Calculated properties

With DFT-PBEsol, we obtain for a neutral Ti vacancy (next to 2 Ir, 4 Ni and 5 Si) in Ti4IrNi3Si4 in Pm (24-atom cell) an electronic DOS in a window of about ±0.4 eV centered on the Fermi energy of 0.703 states/eV per atom.